Calculations on a C atom (bonded to 3 H and C) of intact adsorbed acetic acid on clean AlN(10-10) surface (surface coverage 1.08 nm⁻²) with PBEsol ΔSCF on r2SCAN+rVV10 geometries (remark: not checked against measurements; at best metastable, as a reacted form is lower) yield a C 1s binding energy minus that of C bonded to 3 H and C in gaseous AcOH of -2.67 eV.
With CCSD(T)//ωB97X-D3(BJ), we obtain for the gas-phase dissociative ionization e⁻ + Se(OH)(OEt) → Se(OEt) + OH⁺ + 2 e⁻ (remark: not checked against measurements) a reaction threshold energy from thermochemistry at 0 K of 15.83 eV.
Calculations on the band of the Ru-C stretch of CH bonded to two C and Ru (one mode per cell) at the reacting site after the step O-H* + RuCp2 → O-Ru(C5H5)* + CpH on α-cristobalite SiO2(101) with 4.9 single silanols per nm² (1.6 nm² cell) with rev-vdW-DF2 (remark: such values missed their lab check in r2SCAN+rVV10; the product may have lower forms; less sure, as it couples to atoms that were held) yield a wave number (harmonic) of 447 cm-1.
With LAK on r2SCAN geometries, we obtain for an In atom (bonded to 5 O; 2.57 Å from the defect) at interstitial H (charge -1; as H on metal; nearest metals In at 1.7 Å, Ga at 2.4 Å, In at 2.6 Å, In at 3.1 Å and In at 3.2 Å) in amorphous InGaZnO4 (remark: such values missed their lab check, which had only other elements; a learned potential made the glass; usually not the lowest form at this charge) a ¹¹⁵In NQCC (C_Q) of -209 MHz.
With HSE06 (partly with r2SCAN force constants) + T-matrix and Boltzmann transport, we obtain for F substituting for N (F_N) in wurtzite indium nitride (charge state +2, free-carrier scattering neglected, directionally averaged) (remark: the same calculation in r2SCAN missed its lab check on dopants that give free carriers; the defect's scattering is probably a little low) a concentration of defects at which the phonon thermal conductivity at 300 K falls by 10% of 4.3e+18 per cm³ and a concentration of defects at which the phonon thermal conductivity at 300 K falls by 50% of 6.6e+19 per cm³.
With scalar-relativistic MP2, we obtain for an isolated system of one neutral zinc atom and one neutral antimony atom (lowest-energy state found, with respect to the isolated atoms) (remark: not checked against measurements) an E_int at R = 2.4 Å of 0.272 eV and an E_int at R = 2.6 Å of 0.053 eV.
Calculations on the elementary step cyclo[CH(O)CHCHCHCHCH]* + O* -> cyclo[CCHCH(O)CHCHCH]* + OH* on the Ru(10-15) surface with optB88-vdW//rev-vdW-DF2 (remark: the same calculation in rev-vdW-DF2 missed its lab check) yield an E_act vs. separately adsorbed reactants of 1.28 eV.
With harmonic transition-state theory on RPBE//rev-vdW-DF2, we obtain for the decomposition of surface-bound RhF6 to surface-bound RhF5 and fluorine adatom on Rh(111) a log10 of the forward rate constant in s⁻¹ at 200 °C of 4.8, a log10 of the forward rate constant in s⁻¹ at 300 °C of 6.2, a log10 of the forward rate constant in s⁻¹ at 400 °C of 7.2, a log10(k_rev/s⁻¹) at 300 °C, per site at unit coverages of 0.3 and a log10 of the reactive sticking coefficient at 300 °C of 0.0.
With rev-vdW-DF2, we obtain for orthorhombic iridium monoboride (#63) an ω_max (no LO–TO splitting) of 692 cm-1, a ZPE of 0.064 eV/atom and a phonon entropy at 298 K per mole of formula units of 45.1 J/(mol K).
Calculations on the sublimation 1/2 Ga2(C5H8N3)2(Me)4(s) → GaC7H14N3(g) (C5H8N3 has SMILES C1CN2CC[N-]C2=N1) (hypothetical molecular crystal built by substitution in the Al analogue's structure, P-1, 2 f.u. in the primitive cell, crystallographic disorder replaced by an ordered arrangement) with r2SCAN+rVV10//rev-vdW-DF2 (remark: the same calculation in rev-vdW-DF2 missed its lab check on differences between like compounds) yield a static-lattice sublimation energy of 204.9 kJ mol⁻¹ and a Δ_subH at 298 K (approximated by static Δ_subE − 2RT) of 199.9 kJ mol⁻¹.
With PBEsol on HSE06 geometries, we obtain for the model's 24 O atoms bonded to two Si in the amorphous SiO2 on the channel's upper face in a stack of HfO2/SiO2 on Si(001) (remark: atoms' shifts narrowly missed their lab check; one small model of the interface) an initial-state ⟨ΔBE⟩ of O 1s vs. the interior average of the amorphous SiO2 on top of the channel of -0.01 eV, a lowest O 1s binding energy shift in the initial-state approximation with respect to the average line position within the amorphous SiO2 on top of the channel of -0.23 eV and a maximum initial-state contribution to the O 1s chemical shift with respect to the interior average of the amorphous SiO2 on the channel's upper surface of 0.40 eV.
With rev-vdW-DF2//r2SCAN+rVV10, we obtain for the reaction O-[C3H9Si]* + MoO2Cl2 → O-MoOCl2(O[C3H9Si])* at a full inhibitor layer of (dimethylamino)trimethylsilane (bound by SiMe3(NMe2) + H* → SiC3H9* + C2H7N; 2.5 per nm²), less one molecule per cell, on amorphous HfO2 with 6.7 OH per nm² (1.19 nm² cell) (remark: not checked against measurements; one patch of a glass that a learned potential made) an E_TS relative to the separated reactants of 0.73 eV, an activation barrier from the adsorbed state of 1.95 eV and a ΔE, separated reactants → adsorbed products of -1.22 eV.
Calculations on a Cl atom (bonded to Mo, and to Cu of the surface) of intact adsorbed MoO2Cl2 on bare Cu(111) slab (surface coverage 1.14 nm⁻²) with RPBE ΔSCF on r2SCAN+rVV10 geometries (remark: not checked against measurements; partly dissociated, with a bond stretched by over 18%; at best metastable, as a reacted form is lower) yield a chemical shift of the chlorine 2p3/2 binding energy relative to chlorine bonded to molybdenum in MoO2Cl2 vapour, corrected by adding the work function of the adsorbate-free surface of -3.12 eV.
Calculations on indium-doped AlN, hexagonal BN-like polymorph with planarity enforced, 16.7% cation-site doping (epitaxially strained to the (0001) plane of the wurtzite phase at -2% biaxial strain, single Al40In8N48 SQS) with r²SCAN (remark: not checked against measurements) yield an energy relative to the wz film of 655.2 meV per formula unit.
Calculations on the recoil ejection of SiHCl from the surface of HCl-modified Si(100) (5.1 HCl nm⁻² added to the bare p(2×2) buckled-dimer surface) (recoil group: whole SiHCl, direction: outward normal, Si-Si bonds to surface: 2, depth of group's Si below highest atom: 1.93 Å, cell: 1.18 nm², temperature: 0 K) with r²SCAN yield a mean length of its Si-Si bonds to the surface (before the kick) of 2.35 Å, a Si-H bond length within the group (before the kick) of 1.48 Å, a Si-Cl bond length within the group (before the kick) of 2.06 Å and a pre-recoil total Bader charge of the fragment of -0.04 e.
Calculations on the gas-phase dissociative ionization e⁻ + Ge(OH)(Me-amd) → Ge(OH)⁺ + Me-amd + 2 e⁻ (Me-amd: N,N'-dimethylacetamidinato) with PBE0-D3(BJ)//ωB97X-D3(BJ) (remark: not checked against measurements) yield a reaction threshold energy from thermochemistry at 0 K of 10.52 eV.
With rev-vdW-DF2, we obtain for the reaction CH3NH* → CH3N* + H* on Ni/Si-terminated NiSi(010) (axes b < a < c) (remark: this method missed its lab check) an E_a from the adsorbed reactant of 1.04 eV.
Calculations on a Zn atom (bonded to 4 O at 1.98 to 2.05 Å) in amorphous indium-zinc oxide (1:3 In:Zn) (defect-free quenched configuration #1) with r²SCAN (remark: such values missed their lab check; a learned potential made the glass) yield a zinc-67 quadrupolar coupling C_Q of 21.4 MHz and an EFG tensor asymmetry of 0.27.
Calculations on the vapor-phase ligand metathesis of Zn(CH3)2 with SiH2Cl2 giving Zn(CH3)Cl and SiH2ClCH3 with ωB97X-D3(BJ) yield an activation entropy ΔS‡ at 298 K and 1 bar for the singlet pathway from isolated reactants of -161.7 J/(mol K) and a zero-point energy correction to the activation enthalpy from separated reactants (singlet pathway) of 4.8 kJ mol⁻¹.
With r2SCAN+rVV10, we obtain for the polar Pca2₁ phase of ZrO2 with 6.25 cat.% Al and compensating vacancies on 1.56% of O sites (in-plane lattice fixed to the polar phase's (111) plane at 0% biaxial strain, most stable orientation of this phase, one Zr30Al2O63 special quasirandom structure) a CN_eff(Al) of 4.9, a mean bond length at Al sites of 1.891 angstrom, a CN_eff(Zr) of 6.5, a mean bond length at Zr sites of 2.136 angstrom, a CN_eff(O) of 3.2 and a mean bond length at O sites of 2.117 angstrom.
With binary-encounter-Bethe (BEB) theory on Hartree-Fock orbitals with an ωB97M-V threshold, we obtain for gaseous Ru(EtCp)(CO)2 (name: dicarbonyl(ethylcyclopentadienyl)ruthenium) (remark: not checked against measurements; Hartree-Fock's electronic state may differ from DFT's) a Maxwellian electron-impact ionization rate coefficient at T_e = 2 eV of 9e-16 m³/s, a Maxwellian electron-impact ionization rate coefficient at T_e = 3 eV of 5.6e-15 m³/s, a Maxwellian electron-impact ionization rate coefficient at T_e = 5 eV of 3.2e-14 m³/s and a Maxwellian electron-impact ionization rate coefficient at T_e = 10 eV of 1.6e-13 m³/s.
With RPBE-D3//r2SCAN+rVV10, we obtain for AlMe2Cl adsorbed on bare monoclinic ZrO2(001) (adsorbed without dissociation, 0.93/nm²) (remark: not checked against measurements; counts from the monomer, though the vapour can be largely dimers; the surface is metastable, as it has a lower form; at best metastable, as a reacted form is lower in r2SCAN+rVV10; a bond of the surface opens) a binding energy to the surface (negative if bound) of -2.51 eV.
Calculations on the reaction N-SiCl3* + NH3 → N-SiCl2(NH2)* + HCl (co-reactant's ligand exchange; following N-H* + SiCl4 → N-SiCl3* + HCl; the grafted Si is bonded to one NH of the surface) on β-Si3N4(0001) with 6.0 NH2 and 6.0 NH per nm² (1.50 nm² cell) with rev-vdW-DF2//r2SCAN+rVV10 (remark: r2SCAN+rVV10 missed its lab check on barriers) yield an activation energy from the adsorbed state of 0.45 eV, an E_TS relative to separated reactants of 0.17 eV, an activation energy of the reverse reaction starting from the adsorbed products of 0.93 eV and an overall energy barrier including desorption (largest rise from any state to a later one) of 1.05 eV.
With dielectric-dependent range-separated hybrid r2SCAN, we obtain for substitutional N2 on the Se site in a freestanding 2H-WSe2 monolayer (remark: the same atoms are lower as another defect; such values missed their lab check) a (+/0) thermodynamic transition level above the valence band edge of 0.44 eV, a (+/0) thermodynamic transition level below the conduction band edge of 2.14 eV, an ε(+1/0) vs. vacuum of -5.33 eV, a (0/-) thermodynamic transition level above the valence band edge of 2.38 eV, a (0/-) thermodynamic transition level below the conduction band edge of 0.19 eV and an ε(0/-1) vs. vacuum of -3.38 eV.